Calculated properties

Task: estimate the DFT (PBEsol) result for Ti6Ni7 (R-3m, rhombohedral).
Answer: V/N 12.7 Å3/atom

Q: What does DFT (PBEsol) give for the (0 0 1) Ta2NbW3Mo6 surface (Immm, orthorhombic) (13.4 Å thick film) (remark: doubtful)?
A: The DOS near E_F (about ±0.2 eV) is 0.618 states/eV per atom.

Task: estimate the SCAN+rVV10 result for the (1 0 0) Cs4RhO4 surface (I4/m, tetragonal) (17.2 Å thick film) (remark: not the ground state).
Answer: highest spin magnetic moment among all atomic sites 1.631 μB

Task: estimate the rVV10 result for Nb2W2O11 (R-3m, rhombohedral).
Answer: effective mass of electrons 0.70 m_0

Task: estimate the DFT (PBEsol) result for BeZnS2 (I-42d, tetragonal).
Answer: enthalpy of formation -0.96 eV/atom

Task: estimate the r2SCAN meta-GGA result for TiCoAl4 (Amm2).
Answer: length of lattice vector a 3.824 angstrom, unit cell dimension b 3.925 angstrom, unit cell dimension c 11.40 angstrom, D_calc 4.167 g/cc, average nearest-neighbor distance ⟨d_NN⟩ 2.543 angstrom and smallest interatomic separation 2.438 angstrom

Task: estimate the r2SCAN meta-GGA result for the point defect Va_Pd⁰ (site 3 of 4) in Pd7Cu4In (P-1, triclinic) (24-atom supercell) (remark: doubtful: the average over energy may be far from the value at the Fermi level itself, and can even change the other way).
Answer: DOS near E_F (about ±0.4 eV) 0.492 states/eV per atom

Task: estimate the MACE-MPA-0 (machine-learned potential) result for a neutral La vacancy in LaPtBi (P63mc) (54-atom cell, from the pure elements).
Answer: formation energy 3.14 eV

Q: What does MS-PBEl give for Pt4Pd4Bi (I4/mmm, tetragonal)?
A: The DOS near E_F (about ±0.2 eV) is 1.016 states/eV per atom.

Task: estimate the r2SCAN meta-GGA result for Ta3ZnC2 (P6_3/mmc, hexagonal).
Answer: DOS near E_F (about ±0.4 eV) 0.366 states/eV per atom

Task: estimate the r2SCAN meta-GGA result for the point defect Hf_Zr⁰ in Hf3Zr3GaBi2 (P-62m, hexagonal) (vs. pure elements, 27 atoms/cell).
Answer: formation energy 0.45 eV

Q: What does r2SCAN meta-GGA give for the point defect In_W (6-fold site) in W5Si3 (C2/c, monoclinic) (substitution level 1/20)?
A: The DOS near E_F (about ±0.4 eV) is 0.546 states/eV per atom.

Task: estimate the HSE06 hybrid DFT result for the (11-20) InAl2PSb2 surface (P3m1, trigonal) (8.5 Å thick film).
Answer: γ_surf 0.43 J/m^2

Q: What does r2SCAN meta-GGA give for Sr2Zn4AlSn3 (P-4m2, tetragonal)?
A: The length of lattice vector a is 4.492 angstrom, the unit cell dimension c is 11.48 angstrom, the D_calc is 5.878 g/cc, the average nearest-neighbor distance ⟨d_NN⟩ is 2.836 angstrom and the average distance d_avg from Sr to the 16 nearest atoms is 3.542 angstrom.

Task: estimate the r2SCAN meta-GGA result for TiAlBrCl5 (P1, triclinic).
Answer: highest spin magnetic moment among all atomic sites 0.878 μB, DOS near E_F (about ±0.4 eV) 0.342 states/eV per atom and spin polarization P close to the Fermi level 99.99 %

Task: estimate the HISS result for a neutral Zn-on-Nb antisite in NbZn2Ga (P4/mmm) (32-atom cell).
Answer: DOS near E_F (about ±0.4 eV) 0.208 states/eV per atom

Task: estimate the BLYP result for LaRuGe3 (I4mm).
Answer: DOS near E_F (about ±0.2 eV) 0.409 states/eV per atom

Task: estimate the r2SCAN meta-GGA result for a neutral Pd-on-Ru antisite in RuPt4Pd (P4/mmm) (54-atom cell).
Answer: DOS near E_F (about ±0.4 eV) 1.284 states/eV per atom

Q: What does SCAN give for ordered NbW0.5Mo0.5 (F-43m, cubic)?
A: The DOS near E_F (about ±0.4 eV) is 0.646 states/eV per atom.

Task: estimate the WC result for the (100) surface of LaCoSi3 (I4mm) (6.2 Å film).
Answer: DOS near E_F (about ±0.2 eV) 0.513 states/eV per atom

Task: estimate the vdW-DF-cx result for the point defect Va_Sn⁰ (site 2 of 6) in ordered Sn0.375Ge0.4375Si0.1875 (Pm, monoclinic) (32-atom supercell).
Answer: calculated energy of the lowest unoccupied state relative to the highest occupied state 0.000 eV

Q: What does DFT (PBEsol) give for the (100) surface of Sc2Mn2CSi2 (I4/mmm) (9.4 Å film)?
A: The γ_surf is 1.94 J/m^2.

Q: What does MACE-MPA-0 (machine-learned potential) give for the (0 0 1) LaPtGa2 surface (Cmcm, orthorhombic) (8.6 Å thick film)?
A: The γ_surf is 1.01 J/m^2.

Q: What does optB86b-vdW give for the (11-20) KOsF6 surface (R-3, rhombohedral) (11.3 Å thick film)?
A: The net magnetic moment μ is 0.38 μ_B/atom.

Task: estimate the DFT-LDA result for Ag7Al3 (P-1, triclinic).
Answer: DOS near E_F (about ±0.4 eV) 0.266 states/eV per atom

Task: estimate the HSE06 hybrid DFT result for CsAgCl3 (I4/mmm, tetragonal).
Answer: DOS near E_F (about ±0.4 eV) 0.056 states/eV per atom

Task: estimate the r2SCAN meta-GGA result for the point defect F_i⁰ in Sc2In2GaN5 (Immm, orthorhombic) (vs. pure elements, 30 atoms/cell).
Answer: formation energy -0.76 eV

Q: What does rev-vdW-DF2 give for Au2Ga2Sn (P6_3/mmc, hexagonal)?
A: The DOS near E_F (about ±0.2 eV) is 0.361 states/eV per atom.

Task: estimate the r2SCAN+D4 result for the (110) surface of RbK4F5 (C2/m) (10.8 Å film).
Answer: conduction band minimum below the vacuum level 0.57 eV

Q: What does vdW-DF2 give for a sheet of BiSbS3 (C2/m, monoclinic) (1 layer thick)?
A: The conduction band minimum below the vacuum level is 5.51 eV.

Task: estimate the r2SCAN meta-GGA result for ScMnGe (Pnma, orthorhombic) (remark: not the ground state).
Answer: DOS near E_F (about ±0.4 eV) 0.628 states/eV per atom, spin polarization P close to the Fermi level -34.09 % and highest spin magnetic moment among all atomic sites 3.836 μB

Q: What does HSE06 hybrid DFT give for the (1 1 0) ordered Cd0.5Zn0.5Te surface (Pmc2_1, orthorhombic) (3.8 Å thick film)?
A: The average nearest-neighbor distance ⟨d_NN⟩ is 2.639 angstrom, the height difference between the highest and lowest nuclei in the film is 2.083 angstrom and the smallest interatomic separation is 2.593 angstrom.